Crystal	Symmetry	System	Method	Mean surface energy [J/m²]	Mean tensile surface stress averaged over directions [N/m]
LaCoGe3	I4mm	(001) surface, ending in 2 Ge over Co and, on the other side, ending in Ge over La	DFT-r2SCAN	1.44	0.7
SRO(20-1) surface	Cm, monoclinic	Sr termination above O and, on the other side, SrO termination above 2 O	DFT-r2SCAN	0.82	0.2
ordered Ba0.5Ca0.5Sb2(10-2) surface	Pm, monoclinic	a half layer of Sb termination above Sb and CaSb and, on the other side, a half layer of Sb termination above Sb and Ba	r²SCAN+rVV10	0.57	0.7
C15 HfW2(100) surface	Fd-3m, cubic	Hf termination above 2 W and, on the other side, 2 W termination above Hf	DFT-r2SCAN	3.48	3.0
BaLa5Te8(110) surface	I-4, tetragonal	Ba termination above Te and, on the other side, Te termination above La	r²SCAN+rVV10	0.70	0.4
mixed-valence perovskite CsAuI3(101) surface	-	a half layer of Cs termination above I and, on the other side, a half layer of Cs termination above 2 I	r²SCAN+rVV10	0.25	0.2
L12 Ni3Ge	Pm-3m	(100) surface, ending in NiGe over 2 Ni and, on the other side, ending in 2 Ni over NiGe	DFT-r2SCAN	2.34	1.6
Fe3GaGe2(10-10) surface	P6/mmm, hexagonal	FeGa termination above Ge and, on the other side, Ge termination above 2 Fe	DFT-r2SCAN	1.57	0.1